Calculated properties

crystal, system, method, remark, result
gaseous S3, name: trisulfur, G0W0@ωB97X-D3(BJ)//ωB97X-D3(BJ), not checked against measurements, "ionisation energy of occupied level 7, counted from the highest, degenerate levels grouped 22.6 eV; ionisation energy of occupied level 8, counted from the highest, degenerate levels grouped 26.7 eV"
gaseous ZrS2, name: zirconium disulfide, G0W0@ωB97X-D3(BJ)//ωB97X-D3(BJ), not checked against measurements, "ionisation energy of occupied level 7, counted from the highest, degenerate levels grouped 19.4 eV; ionisation energy of occupied level 8, counted from the highest, degenerate levels grouped 37.3 eV"
gaseous V(CF3)Cl3, name: trichloro(trifluoromethyl)vanadium, G0W0@ωB97X-D3(BJ)//ωB97X-D3(BJ), not checked against measurements, "ionisation energy of occupied level 7, counted from the highest, degenerate levels grouped 13.4 eV; ionisation energy of occupied level 8, counted from the highest, degenerate levels grouped 13.5 eV; ionisation energy of occupied level 9, counted from the highest, degenerate levels grouped 13.8 eV; ionisation energy of occupied level 10, counted from the highest, degenerate levels grouped 13.8 eV; ionisation energy of occupied level 11, counted from the highest, degenerate levels grouped 13.9 eV; ionisation energy of occupied level 12, counted from the highest, degenerate levels grouped 14.5 eV"
gaseous GeBrI, name: bromoiodogermylene, G0W0@ωB97X-D3(BJ)//ωB97X-D3(BJ), -, "ionisation energy of occupied level 7, counted from the highest, degenerate levels grouped 16.5 eV"
gaseous Cu(PMe3), name: (trimethylphosphine)copper, G0W0@ωB97X-D3(BJ)//ωB97X-D3(BJ), not checked against measurements, "ionisation energy of occupied level 7, counted from the highest, degenerate levels grouped 11.0 eV; ionisation energy of occupied level 8, counted from the highest, degenerate levels grouped 12.5 eV; ionisation energy of occupied level 9, counted from the highest, degenerate levels grouped 14.3 eV; ionisation energy of occupied level 10, counted from the highest, degenerate levels grouped 14.8 eV; ionisation energy of occupied level 11, counted from the highest, degenerate levels grouped 15.5 eV; ionisation energy of occupied level 12, counted from the highest, degenerate levels grouped 15.9 eV"
gaseous SbOCl2, name: dichlorooxoantimony, G0W0@ωB97X-D3(BJ)//ωB97X-D3(BJ), not checked against measurements, "ionisation energy of occupied level 7, counted from the highest, degenerate levels grouped 12.9 eV; ionisation energy of occupied level 8, counted from the highest, degenerate levels grouped 13.0 eV; ionisation energy of occupied level 9, counted from the highest, degenerate levels grouped 13.2 eV; ionisation energy of occupied level 10, counted from the highest, degenerate levels grouped 13.9 eV; ionisation energy of occupied level 11, counted from the highest, degenerate levels grouped 14.2 eV; ionisation energy of occupied level 12, counted from the highest, degenerate levels grouped 14.2 eV"
gaseous AsS, name: arsenic monosulfide, G0W0@ωB97X-D3(BJ)//ωB97X-D3(BJ), not checked against measurements, "ionisation energy of occupied level 7, counted from the highest, degenerate levels grouped 16.9 eV; ionisation energy of occupied level 8, counted from the highest, degenerate levels grouped 17.7 eV; ionisation energy of occupied level 9, counted from the highest, degenerate levels grouped 23.0 eV"
gaseous ScPhCl2, name: dichloro(phenyl)scandium, G0W0@ωB97X-D3(BJ)//ωB97X-D3(BJ), not checked against measurements, "ionisation energy of occupied level 7, counted from the highest, degenerate levels grouped 12.6 eV; ionisation energy of occupied level 8, counted from the highest, degenerate levels grouped 12.8 eV; ionisation energy of occupied level 9, counted from the highest, degenerate levels grouped 13.1 eV; ionisation energy of occupied level 10, counted from the highest, degenerate levels grouped 14.0 eV; ionisation energy of occupied level 11, counted from the highest, degenerate levels grouped 15.1 eV; ionisation energy of occupied level 12, counted from the highest, degenerate levels grouped 15.5 eV"